DFT results

Crystal	Symmetry	Functional	Result
K2PdTeS	Imm2, No. 44	r²SCAN+rVV10	nearest neighbours (Pd–S) 2.42 Å; nearest neighbours (Pd–Te) 2.61 Å; nearest neighbours (K–S) 3.24 Å
Sc3TiPt4	I4/mmm, No. 139	r²SCAN	mean Bader charge (Sc) 1.68 e; mean Bader charge (Ti) 1.58 e; mean Bader charge (Pt) -1.65 e
PuTaO4	P2/c, No. 13	r²SCAN	net moment 0.0 μB/atom
Cs2CdCr4O14·2H2O	P-1	r²SCAN shifted to the HSE06 gap	refractive index at long wavelengths 1.88; electronic permittivity 3.52; refractive index at 589 nm 1.94; birefringence at long wavelengths 0.100; birefringence at 589 nm 0.108; Abbe number 19
CsCdPdF5	Imma, No. 74	HSE06	computed least direct gap 3.15 eV; computed band gap with spin-orbit coupling 3.07 eV
K2ScV3F12	R-3m, No. 166	r²SCAN+U	net moment 0.4 μB/atom
ZrTi3Sb4	R3, No. 146	r²SCAN	shear modulus 57.3 GPa; Young's modulus 146 GPa; Poisson ratio 0.28; density 7.31 g/cm³; hydrostatic bulk modulus 109 GPa; universal anisotropy index 0.21
CaIrGaSn	Amm2, No. 38	r²SCAN	width of hyperbolic range 0.00 eV; mean interband ε2 from 800 to 2500 nm 29
PbHgO3	R-3, No. 148	HSE06	computed least direct gap 0.07 eV; computed band gap with spin-orbit coupling 0.00 eV
BaAg4F12	Im-3m, No. 229	r²SCAN	interband ε2 (0.5 eV) 8.5; interband ε2 (0.75 eV) 10; interband ε2 (1 eV) 8.7; interband ε2 (1.25 eV) 7.0; interband ε2 (1.5 eV) 5.7; interband ε2 (2 eV) 1.1
LiBaCeSe3	Cmcm	r²SCAN+rVV10	hole mass (along a) 28 m_e
Tl4CePu3S8	R-3m, No. 166	r²SCAN+rVV10	energy above hull 0.0 meV/atom; cohesive energy 4.65 eV/atom; density 7.43 g/cm³
C24H26Co	P-1, No. 2	HSE06	computed least direct gap 2.66 eV
ScFe6Si6	P6/mmm, No. 191	r²SCAN	states at the Fermi level 0.38 per eV per atom
NiPt2	C2/m, No. 12	r²SCAN	volume 14 Å³/atom
Rb3Pt2O4	Cmcm, No. 63	HSE06	sizes of the largest moments within atomic spheres (Pt) 0.30 μB